First-principles data

Task: estimate the DFT (r2SCAN) result for CrB4 (space group Immm).
Answer: density of states within about 0.4 eV of the Fermi level 0.125 states/eV per atom

Task: estimate the hybrid DFT (HSE06) result for a (101) slab of Co4Fe2CGe2 (~12 Å slab cut parallel to {111} of the cubic parent structure, with Rh occupying the outermost Co sites).
Answer: net magnetic moment 0.96 μB per atom

Task: estimate the r²SCAN+SOC result for molybdenum at the titanium position (Mo_{Ti}) (14-fold site) in Sn7Ti10 (space group P-31m) (1 out of 20).
Answer: density of states within about 0.4 eV of the Fermi level 0.763 states/eV per atom

Task: estimate the r²SCAN+SOC result for a (001)-oriented surface of V2Ti2HfN5 (space group I4/mmm) (10.6 Å slab).
Answer: work function 3.05 eV